r2SCAN meta-GGA predicts that NbRu2Cu3Al2 [P3m1] has a calculated Eg of 0.0 eV.
HSE06 hybrid DFT predicts that Pb4CdTe5 [C2/m] (lattice parameters set to Pb4ZnTe5 values) has a calculated Eg of 0.7 eV.